DFT results

SrIrGa₃ (I4mm, No. 107) | r²SCAN | ε′(633 nm): -14 | ε″(633 nm): 15
YNb₂Ga₄ (I4/mmm, No. 139) | r²SCAN | ε′(633 nm): 8.2 | ε″(633 nm): 17
CoNi₆Pd (P4/mmm, No. 123) | r²SCAN | ε′(633 nm): -17 | ε″(633 nm): 22
BaAu₄Sn (C2/m, No. 12) | r²SCAN | ε′(633 nm): -9.2 | ε″(633 nm): 18
Sr₂PtGe₂ (C2/m, No. 12) | r²SCAN | ε′(633 nm): 4.5 | ε″(633 nm): 9.6
LaGaAl (Pnma, No. 62) | r²SCAN | ε′(633 nm): 1.6 | ε″(633 nm): 22
YPtGe (P6̄m2, No. 187) | r²SCAN | ε′(633 nm): -0.70 | ε″(633 nm): 18
ZrPTe (P4/nmm) | r²SCAN+rVV10 | ε′(633 nm): 10 | ε″(633 nm): 7.8
Zn (P6₃/mmc, No. 194) | r²SCAN | ε′(633 nm): -20 | ε″(633 nm): 62
La₂Rh₃PtGa₄ (P4̄m2, No. 115) | r²SCAN | ε′(633 nm): 0.99 | ε″(633 nm): 16
In₁₂Sn₆Bi (R3̄m, No. 166) | r²SCAN | ε′(633 nm): -32 | ε″(633 nm): 25
Pd6Pt2Sn (C2/m) | r²SCAN | ε′(633 nm): -13 | ε″(633 nm): 20